Computed values

Pd$_{2}$In$_{3}$ (space group P$\bar{3}$m1, No. 164), +1.2% biaxial strain in the (0001) plane | r2SCAN (remark: doubtful) | ΔE vs. the undeformed cell 3.203 meV per atom
B1 zinc oxide, -1.5% uniaxial strain along [111] | PBEsol+D3(BJ) | ΔE vs. the undeformed cell 1.531 meV per atom | uniaxial stress σ (positive in tension) -3.296 GPa
Sc$_{2}$CoAs (space group Amm2, No. 38), +2.4% biaxial strain in the (010) plane, other dimensions held | HSE06 | ΔE vs. the undeformed cell 17.05 meV per atom | average in-plane normal stress (+ tensile, − compressive) 6.273 GPa
MoRh$_{8}$ (space group I4/mmm, No. 139), -3% biaxial strain in the (001) plane | GFN1-xTB (tight binding) | ΔE vs. the undeformed cell 23.78 meV per atom | average in-plane normal stress (+ tensile, − compressive) -9.009 GPa
Cs$_{2}$PoI$_{6}$ (space group Fm$\bar{3}$m, No. 225), +1.5% biaxial strain in the (110) plane | PET-MAD-S 1.6 (machine-learned potential) | ΔE vs. the undeformed cell 1.442 meV per atom | average in-plane normal stress (+ tensile, − compressive) 0.317 GPa
Ga$_{2}$AlAs$_{3}$ (space group Cmc2$_{1}$, No. 36), -0.5% uniaxial strain along [100] | MACE-MPA-0+D3(BJ) (machine-learned potential) | ΔE vs. the undeformed cell 0.165 meV per atom | uniaxial stress σ (positive in tension) -0.468 GPa
Sn$_{3}$PtS$_{7}$Te (space group R3m, No. 160), +3% uniaxial strain along [0001] | MACE-MPA-0 (machine-learned potential) | ΔE vs. the undeformed cell 5.464 meV per atom | uniaxial stress σ (positive in tension) 2.367 GPa
ilmenite-type ZnGeO3 (space group R-3), -0.75% biaxial strain in the (11-20) plane | PET-MAD-S 1.6 (machine-learned potential) | ΔE vs. the undeformed cell 1.197 meV per atom | average in-plane normal stress (+ tensile, − compressive) -2.619 GPa